First-principles data

HSE06 gives As-site Ge (GeAs) in ordered AlSb<sub>0.125</sub>As<sub>0.875</sub> (F-43m) (ordered alloy, 24g Wyckoff site, 4-fold Al coordination, average bond length 2.47 Å) (remark: this charge state isn't settled) a d<sub>NN</sub>(Ge–Al) at q = +1 of 2.47 Å and a Ge displacement from the ideal lattice site, charge state +1 of 0.21 Å.